DFT results

With r2SCAN+rVV10, we obtain for the (100) surface of CaGa2O4 (calcium gallium oxide) (Fd-3m) (remark: may be polar) a surface energy σ of 1.54 J/m2.
With DFT (r2SCAN), we obtain for the (011) surface of Cd2TiO4 (cadmium titanium oxide) (Pbam) a surface energy σ of 1.07 J/m2.
Calculations on the (211) surface of pyrochlore Cd2Nb2O7 with r2SCAN+rVV10 (remark: may be polar) yield a surface energy σ of 1.49 J/m2.
Calculations on the (100) surface of Ni5B2 (C2/c) (no spin) with DFT (r2SCAN) yield a surface energy σ of 2.76 J/m2.
With DFT (r2SCAN), we obtain for the (110) surface of CsInF3 (cesium indium fluoride) (Fm-3m) a surface energy σ of 0.19 J/m2.
Calculations on the (0001) surface of Ca-Ga compound CaGa5 (P6/mmm) with r2SCAN+rVV10 yield a surface energy σ of 0.65 J/m2.
With DFT (r2SCAN), we obtain for the (100) surface of MgCdSi2P4 (I-4) a surface energy σ of 1.19 J/m2.
Calculations on the (103) surface of Hf-Ag compound Hf2Ag (I4/mcm) with r2SCAN+rVV10 yield a surface energy σ of 1.84 J/m2.
With r2SCAN+rVV10, we obtain for the (011) surface of Rb4SnO3 (rubidium tin oxide) (Pbca) a surface energy σ of 0.42 J/m2.
With DFT (r2SCAN), we obtain for the (210) surface of B2 ZrPd (Pm-3m) a surface energy σ of 1.72 J/m2.
With DFT (r2SCAN), we obtain for the (023) surface of Ni9GaB8 (Cmcm) (no spin) a surface energy σ of 2.15 J/m2.
Calculations on the (112) surface of ordered Co3Ge0.5Si0.5 (P4/mmm) with DFT (r2SCAN) yield a surface energy σ of 1.87 J/m2.
With DFT (r2SCAN), we obtain for the (001) surface of CaHf2Ir3 (P4/mmm) a surface energy σ of 1.14 J/m2.
Calculations on the (041) surface of AgZn2F5 (silver zinc fluoride) (Cmcm) with r2SCAN+rVV10 yield a surface energy σ of 0.61 J/m2.
Calculations on the (001) surface of Ir-Bi compound IrBi2 (P21/c) with r2SCAN+rVV10 yield a surface energy σ of 1.08 J/m2.
With r2SCAN+rVV10, we obtain for the (023) surface of Y4SiC2 (Cmcm) a surface energy σ of 1.40 J/m2.
Calculations on the (211) surface of pyrochlore Hg2Sb2O7 with r2SCAN+rVV10 yield a surface energy σ of 1.59 J/m2.
With r2SCAN+rVV10, we obtain for the (100) surface of Cs-K-Bi compound Cs4KBi4 (C2/m) a surface energy σ of 0.20 J/m2.
With DFT (r2SCAN), we obtain for the (010) surface of CdZn2Te3 (Cc) a surface energy σ of 0.29 J/m2.
Calculations on the (0001) surface of dolomite-type BaTi(BO3)2 (R-3) with DFT (r2SCAN) yield a surface energy σ of 0.70 J/m2.
Calculations on the (21-30) surface of BaTaS3 (barium tantalum sulfide) (P63/mmc) with DFT (PBEsol) yield a surface energy σ of 0.33 J/m2.
With DFT (r2SCAN), we obtain for the (010) surface of Y-Fe-Al compound Y4Fe3Al16 (Pm) a surface energy σ of 1.43 J/m2.
Calculations on the (001) surface of Pd5TlS (P4/mmm) with DFT (r2SCAN) yield a surface energy σ of 0.81 J/m2.
Calculations on the (001) surface of Lu7Ni2Te2 (Imm2) with DFT (r2SCAN) yield a surface energy σ of 0.94 J/m2.
With r2SCAN+rVV10, we obtain for the (001) surface of RhGa15Ge4Sb8Te4 (Cm) a surface energy σ of 0.69 J/m2.
Calculations on the (001) surface of Ni13Zn3 (I4/mmm) with DFT (r2SCAN) yield a surface energy σ of 2.18 J/m2.
With r2SCAN+rVV10, we obtain for the (10-11) surface of HfP (hafnium phosphide) (P-6m2) a surface energy σ of 1.83 J/m2.
With DFT (PBEsol), we obtain for the (0001) surface of Nb7Ni6 mu phase (spin polarisation off) a surface energy σ of 2.50 J/m2.
Calculations on the (10-10) surface of Ti-Ir-Al compound Ti2IrAl3 (P63/mmc) with DFT (r2SCAN) yield a surface energy σ of 1.61 J/m2.
Calculations on the (152) surface of ordered Cd0.2Zn0.8Te0.2Se0.8 (Imm2) with DFT (r2SCAN) yield a surface energy σ of 0.35 J/m2.
With DFT (PBEsol), we obtain for the (131) surface of Ti-Nb compound TiNb2 (Cmcm) a surface energy σ of 2.14 J/m2.
Calculations on the (10-1) surface of Y6C2N (C2/m) with DFT (LDA) (remark: perhaps lowered by a distortion) yield a surface energy σ of 1.28 J/m2.